Within r²SCAN, MgAl7 (#187) (remark: doubtful: it includes the strain energy of another functional's geometry) is found to have an energy of mixing from Mg and Al in the P63/mmc structure of 6.323 meV/atom.